r2SCAN run on Sn5BaRb12I12 (space group P3m1) finished: energy of formation = -1.43 eV per atom
r2SCAN run on SiO2 (space group R32) finished: energy of formation = -2.98 eV per atom [experiment: SiO2 (α): formation enthalpy = -910.7 kJ/mol, or -3.146 eV/atom (single crystal, 298.15 K, calorimetry)]
r2SCAN run on Pd3Si2 (space group P21/m) finished: energy of formation = -0.53 eV per atom
r2SCAN run on TiZr2B6 (space group Pbam) finished: energy of formation = -0.91 eV per atom
r2SCAN run on Sc3Rh4Al (space group P4/mmm) finished: energy of formation = -1.09 eV per atom
HSE06 run on ordered Ga0.75Al0.25N (space group Pm) finished: energy of formation = -0.79 eV per atom
r2SCAN run on BeMg2C (space group R3m) finished: energy of formation = 0.07 eV per atom
r2SCAN run on Al4Si (space group R-3m) finished: energy of formation = 0.13 eV per atom